At the PBEsol level, the (100) surface of In4AlP2As3 (I-4m2) (thickness t = 6.3 Å) shows an ionization potential of 5.1 eV. According to r²SCAN, substitutional Si on the P site in InGaPAs (R3m) (sublattice concentration 1/7) has a ΔE_sub of 2.1 eV. At the PBEsol level, the (001) surface of LaAsO3 (P2_1/m) (thickness t = 12.1 Å) shows a computed smallest direct gap of 2.809 eV. According to PBEsol, substitutional Ge on the N site in AcN (P6_3mc) (sublattice concentration 1/24) has an average DOS within approximately ±0.4 eV of the Fermi level of 0.262 states/eV per atom. According to PBEsol, substitutional Hg on the Al site (next to 8 Al and 4 Cu) in Al2Cu (Cmcm) (sublattice concentration 1/24) has an average DOS within approximately ±0.4 eV of the Fermi level of 0.326 states/eV per atom. At the rev-vdW-DF2 level, a free-standing 2D crystal of HfZr3Se8 (P-3m1) (3 ML) (remark: doubtful: the gap is so narrow that the bands may be inverted) shows a conduction-band effective mass of 0.34 m0. According to r²SCAN, a free-standing 2D crystal of MoSeTe (P6_3mc) (1-layer-thick film) has a computed VBM–CBM gap of 1.5 eV. According to PBEsol, Sc5InN6 (C2/m) has a unit-cell parameter a of 10.54 angstrom, a unit-cell parameter b of 3.192 angstrom, a lattice parameter c of 9.017 angstrom, a density of 5.130 g/cm³, a mean nearest-neighbour (NN) spacing of 2.218 angstrom and an angle β between the conventional lattice vectors a and c of 115.3 degrees.